First-principles data

crystal; space group; system; functional; ¹³C Fermi contact term a [MHz]; anisotropic ¹³C HFC A_aniso (A∥ = A_iso + 2A_aniso) [MHz]; local spin population from Voronoi analysis [electrons]
C; Fd-3m; O on C's site next to S on C's site, charge +1, spin 1/2, about Cs symmetry, nucleus: C with 4 C at 1.53 to 1.55 Å, 2.34 Å from the atom with the most spin; PBEsol on HSE06 geometries; 18.1; 2.43; 0.021
beta-carborundum; -; Al-C pair (AlSi–CSi), 3C polytype, charge 0, spin 1/2, about Cs symmetry, nucleus: C with 4 Si at 1.88 to 1.89 Å, 2.98 Å from the atom with the most spin, mean of 2 alike; PBEsol on HSE06 geometries; 5.49; 5.09; 0.047